Simulation summary

With r2SCAN+rVV10, we obtain for a C atom (bonded to H and 2 N; C-N 1.33 Å) of intact adsorbed 1,2,4-triazole on half-monolayer (2×1) phase of O in triply coordinated sites on Mo(110) (coverage = 0.89/nm2) a bond length C-H of 1.08 Å and a height above the adsorbate-free surface's top heavy atom of 3.1 Å.
Calculations on a C atom (in CH4GaO; bonded to 3 H and Ga) of the adsorbed product of the step O-GaMe2* + H2O → O-GaMe(OH)* + CH4 (earlier: GaMe3 binds at O-H and loses Me as CH4) on α-cristobalite SiO2(101) with 4.9 single silanols per nm² (coverage 0.61 per nm²) with r2SCAN+rVV10 (remark: the product may have lower forms) yield a bond length C-H of 1.09 Å, a bond length C-Ga of 1.93 Å and a height above the adsorbate-free surface's top heavy atom of 2.2 Å.
With r2SCAN+rVV10, we obtain for a C atom (bonded to 2 H, C and Al; one of 3 alike) of intact adsorbed AlEt3 on amorphous HfO2 surface with OH at an areal density of 6.7 nm⁻² (coverage = 0.84/nm2) (remark: one small patch, and a learned potential made the glass) a bond length C-H of 1.10 Å, a bond length C-C of 1.54 Å, a bond length C-Al of 2.00 Å and a height above the adsorbate-free surface's top heavy atom of 1.2 Å.